First-principles data

lanthanum vanadium oxide (La<sub>11</sub>V<sub>12</sub>O<sub>36</sub>) in P1 by r2SCAN+U => elastic constant (C11) 298 GPa, elastic constant (C12) 116 GPa, elastic constant (C13) 114 GPa, elastic constant (C22) 297 GPa, elastic constant (C23) 125 GPa, elastic constant (C33) 286 GPa
Ca6Sn2O in Fm-3m by r²SCAN => elastic constant (C11) 88.1 GPa, elastic constant (C12) 21.7 GPa, elastic constant (C44) 43.8 GPa
C<sub>5</sub>H<sub>9</sub>N<sub>2</sub>O<sub>8</sub>Yb in C222<sub>1</sub> by r2SCAN+rVV10 => elastic constant (C11) 75.0 GPa, elastic constant (C12) 36.1 GPa, elastic constant (C13) 31.5 GPa, elastic constant (C22) 92.3 GPa, elastic constant (C23) 48.6 GPa, elastic constant (C33) 49.9 GPa
Ni-Cu-Al compound Ni<sub>5</sub>CuAl<sub>6</sub> in Cmmm by r²SCAN => elastic constant (C11) 315 GPa, elastic constant (C12) 52.9 GPa, elastic constant (C13) 144 GPa, elastic constant (C22) 315 GPa, elastic constant (C23) 142 GPa, elastic constant (C33) 225 GPa
tantalum oxide (TaO<sub>2</sub>) in Pbca by r²SCAN => elastic constant (C11) 285 GPa, elastic constant (C12) 178 GPa, elastic constant (C13) 132 GPa, elastic constant (C22) 309 GPa, elastic constant (C23) 197 GPa, elastic constant (C33) 376 GPa
lanthanum iron carbide (La<sub>2</sub>Fe<sub>2</sub>C<sub>3</sub>) in C2/m by r²SCAN => elastic constant (C46) 4.5 GPa
SrNi2P4 in Fddd by r²SCAN => elastic constant (C44) 49.9 GPa, elastic constant (C55) 66.0 GPa, elastic constant (C66) 42.9 GPa
HfC<sub>2</sub>N<sub>4</sub> in Pbcn by r²SCAN => elastic constant (C44) 13.6 GPa, elastic constant (C55) 33.5 GPa, elastic constant (C66) 52.7 GPa